DFT results

According to rev-vdW-DF2, Ti(HBr)(NH)Br₃ adsorbed on the N/Ti-terminated TiN(100) surface has an adsorbate Ti–N bond length of 1.84 angstrom and an adsorbate N–H bond length of 1.02 angstrom.